Computed values

At the HSE06 on r²SCAN geometries level, Co_i in amorphous HfSiO$_4$ (E$_F$ − E$_{VBM}$ = E$_g$/2) (remark: not checked against measurements; a learned potential made the glass) shows an energetically favoured charge state of 2 e. At the r²SCAN+rVV10 level, the added Zr atom (originally bonded to 6 F) carrying 1 OCH3 (the surface has 1 F fewer) on β-ZrF$_4$(100) with one added ZrF$_4$ unit (periodic surface cell, 1.54 nm² in area) (remark: a state may be metastable) shows a Zr Bader charge of 2.84 e, a total ligand charge by Bader partitioning of -0.58 e, an outward displacement Δz of the zirconium atom of -0.02 angstrom, a shortest Zr-surface bond distance, d$_{min}$ of 2.07 angstrom and a number of bonds anchoring the zirconium atom to the surface that remain of 3. According to r²SCAN+rVV10, the 2-cation-layer rutile (P42/mnm) GeO$_2$(101) slab in vacuum (pristine surface) (remark: this method missed its lab check; the film left that phase as it relaxed, and what it became depends on the search) has an interlayer relaxation between cation layers 1 and 2 relative to the bulk (numbered from the surface, averaged over both faces) of -10.8 %. According to r²SCAN ΔSCF on r²SCAN+rVV10 geometries, a surface Al atom (bonded to 6 Ru and 3 Al, and to S of the adsorbate; level with the adsorbate-free surface's top heavy atom) beside intact adsorbed COS on bare RuAl(110) (coverage 1.00 per nm²) (remark: its lab check passed, but had no case like this; at best metastable, as a reacted form is lower) has an Al 2p3/2 chemical shift referenced to the substrate's own Al 2p3/2 line of 0.53 eV, a ΔBE_initial(Al 2p3/2) vs. substrate peak of 0.68 eV and a final-state component of the Al 2p3/2 CLS (referenced to the substrate line) of -0.15 eV. According to DD-r²SCAN, a Hg substitutional on Ga (Hg$_{Ga}$) in InGaZnO$_4$ (space group P2/m) (no cation disorder, lowest-energy defect geometry at each charge) (remark: not checked against measurements) has a defect relaxation volume for q = 0 of 11.1 Å^3. At the transition-state theory on rev-vdW-DF2//r²SCAN+rVV10 (no better than guessing on published processes) level, the initial uptake of HfCl4 after the inhibitor pyridine (100 Pa; a full layer wherever it stays) on bare (100) face of TiN vs. amorphous SiO$_2$ with 4.1 OH per nm² (precursor supplied at 10 Pa) (remark: this method missed its lab check on sticking probabilities; first steps on ideal surfaces, not a film's selectivity; one patch of a glass that a learned potential made; the limits are for a further step that takes 1 s or no time; the slab has a lower form; this approach missed its lab check on selectivity; uptake on TiN(100) is rough) shows a lower end of the estimated range of log10 of the TiN(100) versus SiO$_2$ uptake-rate ratio at 250 °C of -20.6, a lower end of the estimated range of log10 of the TiN(100) versus SiO$_2$ uptake-rate ratio at 350 °C of -19.4, an upper limit of log10 of the uptake rate on TiN(100) over that on SiO$_2$ at 250 °C of -19.3 and an upper limit of log10 of the uptake rate on TiN(100) over that on SiO$_2$ at 350 °C of -16.1. According to ωB97M-V//ωB97X-D3(BJ), the CF$_3$⁺ + CF$_2$Br + 2e⁻ fragmentation channel of gas-phase C$_2$F$_5$Br under electron impact (parent molecule: bromopentafluoroethane) has a minimum energy thermochemically required for the reaction at 0 K of 12.91 eV. At the r²SCAN on HSE06 geometries level, a B vacancy (V$_{B}$) in zinc-blende BN (defect charge 0, electron spin 3/2, local symmetry close to T$_d$) (remark: such values missed their lab check; not corrected for spin contamination; values under 150 MHz may be the supercell's) shows a spin-spin dipolar zero-field splitting parameter D of -1 MHz and a magnitude of the spin-spin contribution to the fine-structure parameter E of 0.00 MHz. At the r²SCAN level, a Li substitutional on Ga (Li$_{Ga}$) in wurtzite GaN (space group P6$_3$mc) (charge 0, Cs but nearly C3v symmetry, local vibrational mode: the 4th highest of 5, in a phonon gap) (remark: its lab check passed, but had no case like this) shows a harm. freq. of 384 cm-1 and a harmonic frequency with ⁶Li replacing ⁷Li at the defect's Li site of 394 cm-1. According to rev-vdW-DF2, atomic O adsorbed on Ru(0001) precovered with 5.0 O per nm² (1.59 nm² cell) has a Bader charge on the adsorbate (net) of -0.79 e, a work-function difference between the surface with and without the adsorbate of 0.09 eV and a highest harmonic wavenumber of the adsorbate of 507 cm-1. At the PBEsol (partly with r²SCAN force constants) + T-matrix and Boltzmann transport level, a Fe substitutional on Sn (Fe$_{Sn}$) in tetragonal rutile SnO$_2$ (charge state +1, 3 unpaired electrons, free-carrier scattering neglected, directionally averaged) (remark: the same calculation in r2SCAN missed its lab check on dopants that give free carriers; the defect's scattering is probably a little low; leaves out scattering by the defect's spin or reorientation; the change in the bonds probably reaches beyond the atoms calculated; sensitive to a small gap between the defect's levels) shows a concentration of defects at which the phonon thermal conductivity at 300 K falls by 10% of 3.9e+19 per cm³ and a concentration of defects at which the phonon thermal conductivity at 300 K falls by 50% of 6.2e+20 per cm³. According to rev-vdW-DF2, AlH(EtCp) adsorbed on Al/Ni-terminated NiAl(110) (remark: this method missed its lab check; some starts fell apart, so it may be short-lived) has a formation energy relative to Al(s), CH$_4$(g) and H$_2$(g) of 5.63 eV. At the scalar-relativistic MP2 level, the Xe–Xe pair (neutral atoms, isolated) (most stable electronic state found, E = 0 for the dissociated atoms) (remark: the same calculation in r2SCAN missed its lab check on noble gases' repulsion below 80 eV) shows an interatomic potential at 1.4 Å of 93.28 eV, an interatomic potential at 1.5 Å of 68.94 eV, an interatomic potential at 1.6 Å of 51.44 eV, an interatomic potential at 1.8 Å of 30.09 eV, an interatomic potential at 2 Å of 17.55 eV and an interatomic potential at 2.2 Å of 10.14 eV. According to RPBE, Rh self-diffusion along the Σ11 (113)[1-10] symmetric tilt grain boundary in fcc Rh (remark: the same calculation in r2SCAN missed its lab check) has a Rh monovacancy formation energy of 1.44 eV and a SIA formation energy of Rh of 3.83 eV. At the PBEsol + Boltzmann transport with a constant mean free path level, Mg3TiNi2 (space group Fd-3m) (r2SCAN structure) (remark: the same calculation in r2SCAN missed its lab check) shows a weak-field ordinary Hall coefficient at 295 K of 2.56 ×10⁻¹⁰ m³/C. According to binary-encounter-Bethe (BEB) theory on Hartree-Fock orbitals with an ωB97M-V threshold, gaseous HOCH2CH2OH (name: ethylene glycol) has a total electron ionization (EI) cross-section maximum of 8.48 Å².